Simulation summary

* a-Si$_{0.69}$Mg$_{0.31}$O$_x$N$_y$ (N/(N+O) = 0.64): r²SCAN (remark: a learned potential made the glass) static dielectric constant 9.29
* a-Al$_{0.37}$Hf$_{0.26}$Zr$_{0.21}$Si$_{0.16}$O$_{1.815}$: r2SCAN+rVV10 (remark: a learned potential made the glass) density 5.416 g/cm³, Young's modulus 136 GPa, mean coordination of the cations 5.33, mean bond length 1.960 Å, formation energy -3.39 eV/atom
* a-Sn$_{0.49}$Zn$_{0.26}$Al$_{0.18}$In$_{0.07}$O$_{1.615}$: r²SCAN (remark: a learned potential made the glass) static dielectric constant 14.1
* a-Si$_{0.7}$Sr$_{0.3}$O$_x$N$_y$ (N/(N+O) = 0.67): r2SCAN+rVV10 (remark: a learned potential made the glass) density 3.410 g/cm³, Young's modulus 109 GPa, mean coordination of the cations 4.71, mean bond length 2.102 Å, formation energy -1.81 eV/atom
* a-As$_{18}$Ge$_{32}$Sb$_{10}$Te$_{40}$: r2SCAN+D3 (remark: a learned potential made the glass) calculated gap without tail states 1.07 eV
* a-Sn$_{0.8}$Ga$_{0.1}$In$_{0.1}$O$_{1.9}$: r2SCAN with HSE06's shift (remark: a learned potential made the glass) calculated Tauc gap 2.22 eV, refractive index at 633 nm 2.062
* a-Hf$_{0.86}$Ti$_{0.14}$O$_2$: r2SCAN+rVV10 (remark: a learned potential made the glass) density 8.900 g/cm³, Young's modulus 160 GPa, mean coordination of the cations 6.39, mean bond length 2.086 Å, formation energy -3.68 eV/atom
* a-Si$_{0.87}$Al$_{0.13}$O$_x$N$_y$ (N/(N+O) = 0.44): r2SCAN+rVV10 (remark: a learned potential made the glass) density 2.697 g/cm³, Young's modulus 151 GPa, mean coordination of the cations 4.00, mean bond length 1.704 Å, formation energy -2.05 eV/atom
* a-Si–C (25 at.% Si and 75 at.% C, ρ = 2.726 g/cm³): r2SCAN+rVV10 (remark: a learned potential made the glass) Young's modulus 284 GPa, mean bond length 1.717 Å, formation energy 0.520 eV/atom, pressure 2.3 GPa
* amorphous Sn80Ga20 oxide: r²SCAN (remark: a learned potential made the glass) static dielectric constant 14.2
* a-Ge$_8$Sb$_{40}$Te$_{52}$: r2SCAN with HSE06's shift (remark: a learned potential made the glass) refractive index at 1550 nm 5.207
* a-Al$_{0.4}$Zr$_{0.31}$Ta$_{0.29}$O$_{1.945}$: r2SCAN+rVV10 (remark: a learned potential made the glass) density 5.605 g/cm³, Young's modulus 124 GPa, mean coordination of the cations 5.56, mean bond length 1.979 Å, formation energy -3.28 eV/atom
* a-Si$_{0.38}$Ba$_{0.35}$B$_{0.27}$O$_{1.515}$: r2SCAN with HSE06's shift (remark: a learned potential made the glass) calculated Tauc gap 6.28 eV, refractive index at 633 nm 1.644
* a-Si$_{0.95}$Al$_{0.05}$O$_{1.975}$: HSE (remark: a learned potential made the glass) calculated gap with tail states 6.45 eV
* a-B$_{0.53}$P$_{0.26}$Si$_{0.21}$O$_{1.865}$: r²SCAN (remark: a learned potential made the glass) static dielectric constant 4.16
* amorphous Al$_5$Cu$_{28}$Zr$_{67}$ alloy: r²SCAN (remark: a learned potential made the glass) density 6.799 g/cm³, mean coordination 12.2, mean bond length 3.033 Å, formation energy -0.0359 eV/atom
* a-Al$_{0.74}$Si$_{0.18}$Ba$_{0.08}$O$_x$N$_y$ (N/(N+O) = 0.34): r²SCAN (remark: a learned potential made the glass) static dielectric constant 8.99
* a-As$_{29}$Ge$_{38}$Se$_{33}$: r²SCAN (remark: a learned potential made the glass) static dielectric constant 16.6
* amorphous Si93Mg7 oxynitride with 40% N: r²SCAN (remark: a learned potential made the glass) static dielectric constant 5.93
* a-C$_{0.55}$Si$_{0.25}$H$_{0.2}$ (ρ = 2.647 g/cm³): r2SCAN+rVV10 (remark: a learned potential made the glass) Young's modulus 248 GPa, mean bond length 1.778 Å, formation energy 0.286 eV/atom, pressure 6.4 GPa
* a-Si$_{0.77}$Mg$_{0.23}$O$_{1.77}$: r2SCAN+rVV10 (remark: a learned potential made the glass) density 2.324 g/cm³, Young's modulus 66.7 GPa, mean coordination of the cations 4.09, mean bond length 1.717 Å, formation energy -2.95 eV/atom
* amorphous Zr73Hf27 oxynitride with 11% N: r²SCAN (remark: a learned potential made the glass) static dielectric constant 23.5
* amorphous Ge18Ga13Te55.2Se13.8: HSE (remark: a learned potential made the glass) calculated gap without tail states 1.41 eV
* a-Hf$_{0.54}$Y$_{0.46}$O$_{1.77}$: r2SCAN with HSE06's shift (remark: a learned potential made the glass) calculated Tauc gap 5.47 eV, refractive index at 633 nm 2.041